Computed values

crystal	system	method	remark	relative energy referenced to the average of the two adjacent charge states (if positive, not stable at any Fermi level) [eV]
amorphous Ga-Zn oxide (Ga:Zn = 1:2)	O vacancy holding one H (charge 0; as H on metal; the missing O was bonded to 2 Ga and 1 Zn; nearest metals Ga at 1.7 Å, Ga at 2.0 Å, Zn at 2.1 Å, Zn at 2.5 Å and Zn at 3.4 Å)	HSE06 hybrid DFT	not checked against measurements; a learned potential made the glass	1.13